SrPtZn (space group P4/nmm) by DFT-r2SCAN → interband ε2 (3 eV) 12, interband ε2 (5 eV) 3.8
RhScZn11 (space group C2/m) by DFT-r2SCAN → nearest neighbours (Zn–Zn) 2.52 Å, nearest neighbours (Rh–Zn) 2.53 Å, nearest neighbours (Sc–Zn) 3.04 Å
MnAuAl (space group P63/mmc) by DFT-r2SCAN → nearest neighbours (Au–Al) 2.54 Å, nearest neighbours (Mn–Mn) 2.84 Å
BaPb3 (space group R-3m) by DFT-r2SCAN → formation energy -0.49 eV/atom; vs lab value: formation enthalpy -42 kcal/mol (298 K)